Computed values

compound, symmetry, system, method, remark, result
"S-substituted SiGe (F-43m, 1.56% S occupancy on the Ge site, 3.7×10²⁰ cm⁻³)", -, "ordered alloy, neutral dopants in a periodic supercell, undoped r2SCAN lattice parameters, -43m site symmetry, without SOC", TASK on r2SCAN geometries, "not checked against measurements; another form is close in energy, and other methods may prefer it; its carriers are neither clearly free nor bound; the conduction band edge is ill-defined", "conduction band edge shift ΔEc on doping (lowest split level) -0.261 eV; spectral weight of the lowest level of the split conduction band edge 38 %; ΔEC on doping, 2nd-lowest sublevel of the split edge 0.014 eV; unfolding weight of the second CBM sublevel in order of increasing energy 22 %; energy change from undoped to doped crystal for the third-lowest sublevel of the conduction band minimum 0.162 eV; spectral weight of the third-lowest level into which the conduction band edge splits 38 %"
wet-etch step in which aqueous OH⁻ breaks the Sn-O bond of the SnO2 cluster model Sn(OH)F2-OSn(OH)3, -, "3 extra explicit H2O, [etchant] = 1 M, hydrolysis pathway", r2SCAN-D4/SMD//B3LYP-D4, "this method missed its lab check; the metal has fewer neighbors than in many solids, so may react far more easily than its film; the metal may hold too few waters; ωB97M-V's barriers on metals are below measured ones; forms with a further bridge, which can be much lower, were left out", ΔG‡ at 25 °C (maximum rise in G from the reactants or any prior minimum) 56.7 kJ/mol; per-bond log10 TST rate (rate in s⁻¹) for 1 M etchant at T = 25 °C 2.9
iridium (Ir), Fm-3m, "(111) cleavage with Au replacing Ir atoms at the fracture plane, gold sheet concentration 3.91/nm², equivalent to 1 in every 4 primitive planar cells, neutral supercell, split at an interlayer distance of 2.22 Å", PBEsol on rescaled r2SCAN geometries, not checked against measurements, energy per unit cross-sectional area to cleave into two relaxed surfaces 4.45 J/m²
"the aqueous conversion of [Ta(C6H10NO4)(OH)2(H2O)] (distorted pentagonal bipyramidal, singlet, ligand bound by 2 alcohol O, 1 amine N and 1 carboxyl O) to [Ta(C6H10NO4)(OH)2] (octahedral, singlet, ligand bound by 2 alcohol O, 1 amine N and 1 carboxyl O)", -, "balanced by liquid water; ligand, in any protonation state: bicinate", LC-ωPBE-D3(BJ)/SMD//B3LYP-D4 with no outer waters, not checked against measurements, ΔG⦵ at 25 °C -20.0 kJ/mol
wurtzite GaN, P63mc, "As on N's site next to As on N's site, net spin 1 μB at charge +1 and 0 μB at charge 0", hybrid DFT (HSE06), such energies were too low in their lab check, "vertical photoluminescence energy for electron capture at charge +1 1.32 eV; E_opt (vertical), electron photoionization to the conduction band from charge 0 2.50 eV; Eem for hole capture at q = 0 (vertical, if radiative) 0.71 eV; optical ionization energy (vertical) for hole detrapping from charge +1 1.89 eV"
a bilayer of GaSe-type GaInS2 (S-Ga-In-S from the bottom) on HfSe2 with its upper layer shifted 5/12 of the cell's long diagonal from AbC CaaC stacking, -, "sites lettered from the bottom, anions in capitals, strained to a common lattice, AbC AbbA is at 1/3", r2SCAN+rVV10, not checked against measurements, energy relative to AbC AbbA stacking 11.34 meV per unit cell; distance from the top atomic plane of the lower layer to the bottom atomic plane of the upper layer 3.180 angstrom; potential step ΔV (upper minus lower vacuum) -354.7 mV
diffusion of Si along the Σ11 (113)[1-10] symmetric tilt GB in fcc Rh, -, -, DFT-PBEsol, the same calculation in r2SCAN missed its lab check, Em of the substitutional Si–Rh vacancy pair along [1-10] 1.24 eV; Em of the substitutional Si–Rh vacancy pair along [33-2] 1.52 eV; Si interstitial(cy) migration barrier along [1-10] 2.59 eV; Si interstitial(cy) migration barrier along [33-2] 2.61 eV
"In-Ga-Zn oxide (amorphous, 3:2:1 metal atomic ratio)", -, "In atom (bonded to 5 O; 3.85 Å from the defect) at an O vacancy holding one H (charge +1; as H on metal; the missing O was bonded to 1 In and 2 Ga; nearest metals Ga at 1.7 Å, Ga at 2.1 Å, In at 2.5 Å, Ga at 3.0 Å and Zn at 3.6 Å)", LAK on r2SCAN geometries, "such values missed their lab check, which had only other elements; a learned potential made the glass", ¹¹⁵In nuclear quadrupole coupling constant (C_Q) 204 MHz
α-quartz SiO2, P3221, "Hf on Si's site next to interstitial Na, charge 0, spin 1/2, about C1 symmetry, nucleus: Hf with 4 O at 1.95 to 2.03 Å, part of the defect and with the most spin", r2SCAN on HSE06 geometries, this charge is never the stable one, spin-up minus spin-down electron count in the atom's Voronoi cell 0.556 electrons
cleavage of the Si-N bond in Si(NHSiH3)2(NH2)-NHSiH3 (Si3N4 cluster model) by aqueous F⁻ in the presence of NH4⁺, -, "microsolvated by 3 additional H2O, c(preassociated etchant) = 1 mol/L, associative path", ωB97M-V/C-PCM//B3LYP-D4, "this method missed its lab check; probably overstates the barrier, as another protonated group would leave first; ωB97M-V's Si-N barriers are far below those from measured etch rates", ΔG‡ at 25 °C (maximum rise in G from the reactants or any prior minimum) 56.8 kJ/mol; decadic logarithm of the Eyring–Polanyi rate per bond in s⁻¹ at 25 °C with the pre-formed etchant complex at 1 mol dm⁻³ 2.8
platinum cobaltate (PtCoO2), R-3m, "delafossite structure, uniaxial tension along [10-10], all other stress components relaxed", DFT (r2SCAN), -, deformation energy ΔE at 15% strain in tension 178.2 meV per atom; deformation energy ΔE at 17.5% strain in tension 231.9 meV per atom; deformation energy ΔE at 20% strain in tension 287.8 meV per atom; deformation energy ΔE at 22.5% strain in tension 343.8 meV per atom; deformation energy ΔE at 25% strain in tension 398.0 meV per atom
clean Ge(100)-p(2×2) with buckled dimers, -, "surface Ge atom (bonded to 3 Ge, and to O of the adsorbate; 0.7 Å below the adsorbate-free surface's top heavy atom) beside intact adsorbed EtCOOH, adsorbed at an areal density of 0.78/nm²", PBEsol ΔSCF on r2SCAN+rVV10 geometries, a 3p hole stands in for the 3d one, binding energy Eb of the germanium 3d5/2 level with respect to the vacuum level of the surface without adsorbates (calibrated to one measured line) 34.29 eV; Ge 3d5/2 CLS relative to the substrate component 0.47 eV
"In-Ga-Zn oxide (amorphous, 1:1:2 metal atomic ratio)", -, "Ga atom (bonded to 4 O; to 5 O without the defect; 2.48 Å from the defect) at an O vacancy (charge 0; the missing O was bonded to 1 In, 1 Ga and 2 Zn; nearest metals Zn at 1.8 Å, In at 1.9 Å, Zn at 1.9 Å, Ga at 2.5 Å and Zn at 3.4 Å)", DFT (r2SCAN), not checked against measurements; a learned potential made the glass; with the core hole its sign may differ, "initial-state Ga 1s core-level shift (CLS) from the mean Ga binding energy in the defect-free film 0.52 eV; Ga 1s binding energy shift in the initial-state approximation, relative to the same atom without the defect 0.10 eV"
diamond cubic Si, Fd-3m, "As on Si's site next to Se on Si's site, charge 0, spin 1/2, about C3v symmetry, nucleus: Si with 4 Si at 2.36 Å, 5.81 Å from the atom with the most spin, mean of 6 alike", hybrid DFT (HSE06), probably depends on the cell's size, spin-up minus spin-down electron count in the atom's Voronoi cell 0.008 electrons; PAW-sphere s spin population of the atom 0.002 electrons; p contribution to the site's PAW-sphere spin magnetisation 0.001 electrons
"In-Ga-Zn oxide (amorphous, 3:1:1 metal atomic ratio)", -, "O atom (bonded to 2 In and 1 Zn; 3.44 Å from the defect) at an O vacancy (charge +2; the missing O was bonded to 2 In and 1 Ga; nearest metals Ga at 1.8 Å, In at 2.0 Å, In at 2.5 Å, In at 3.4 Å and Zn at 3.5 Å)", DFT (r2SCAN), "such values missed their lab check; a learned potential made the glass; includes a lasting rearrangement of the glass; the sign means little, as η is near 1", ¹⁷O quadrupolar coupling constant C_Q -4.71 MHz; quadrupole asymmetry parameter η 0.93
wurtzite aluminium nitride, -, "complex formed by B at the Al position and Zr at the Al position, charge +1, atom: Zr with 5 N at 2.03 to 2.86 Å, part of the defect", HSE06 ΔSCF on r2SCAN geometries, "such values missed their lab check, which had only other elements", Zr 3d XPS chemical shift vs. Zr on the Al site (q = +1) -0.02 eV
F/GaAs(110) with 1.5 F atoms nm⁻² adsorbed on the originally clean surface, -, 1.35 nm² slab cell, r2SCAN+rVV10, "a rebuilt layer, which a real surface needn't reach; this method missed its lab check on level shifts", Ev of the slab's upper half relative to E_vac -5.47 eV; E_LUMO − E_vac for the upper half of the slab -4.32 eV
"(La, V)-codoped t-ZrO2 (P42/nmc) with dopants on 3.12% and 3.12% of cation sites, respectively", -, "zero stress, one Zr30LaVO64 special quasirandom structure (SQS)", HSE06 on r2SCAN+rVV10 geometries, not checked against measurements, "energy of the highest filled state with respect to the polar Pca2_1 phase's, with the anions as the alignment reference -0.19 eV; CBM relative to the polar Pca21 phase's CBM, anion-aligned 0.71 eV"
gold (Au), Fm-3m, "vacancy-mediated Ni diffusion, substituting for Au, as a complex with a vacant Au site", DFT (r2SCAN), -, "Q_Bader(Ni), lowest-energy state 0.48 e; m_Ni, lowest-energy state 0.19 Bohr magnetons; defect-induced volume change upon relaxation, lowest-energy state -13.1 Å³; d_min(Ni-Au) in the lowest-energy configuration 2.83 angstrom"
an extra O atom in amorphous Ni50Ta50, -, "in one cell, at the highest saddle of the easiest endless path, with nearby atoms Ni 1.87, Ta 2.01, Ta 2.05, Ta 2.12 Å away, without zero-point energy", RPBE on rescaled r2SCAN geometries, not checked against measurements; for H in metallic glasses such barriers are mostly above the measured ones; a learned potential made the glass, per-atom activation energy of the permeation coefficient with spin-triplet O2 gas as the reference -1.36 eV
cubic Y2O3, Ia-3, "Hf on Y's site, on the Y site with 6 O neighbours at a mean 2.28 Å, net spin 0 μB at charge +1 and 1 μB at charge 0, in a metastable form at charge +1", HISS, this method missed its lab check, transition level ε(+1/0) measured from the VBM 5.86 eV; donor ionization energy (+1/0) 0.56 eV
o-hafnium(IV) oxide, Pca2_1, "complex formed by La at the Hf position and a H interstitial, charge +1, spin 1/2, about C1 symmetry, nucleus: O with 1 O at 2.07 Å and 4 Hf at 2.21 to 2.29 Å, 2.07 Å from the atom with the most spin", hybrid DFT (HSE06), "a lower, rearranged state exists; the electron may be partly the host's own", p contribution to the site's PAW-sphere spin magnetisation 0.343 electrons
amorphous In-Ga oxide (In:Ga = 1:5), -, "O atom (bonded to 3 Ga at 1.88 to 2.08 Å), defect-free, quenched sample 5", LAK on r2SCAN geometries, such values missed their lab check; a learned potential made the glass, ¹⁷O quadrupolar coupling constant C_Q 4.08 MHz
the reaction Ni(tmeda)Cl2* → NiCl2* + tmeda* on Al/Ni-terminated NiAl(110) precovered with 11.0 H per nm², -, "1.64 nm² cell, tmeda: tetramethylethylenediamine", rev-vdW-DF2, "this method missed its lab check on clean surfaces' barriers; any barrier to entering the layer is left out; only an estimate, as no saddle converged", transition-state energy referenced to the vapor-phase reactant -1.15 eV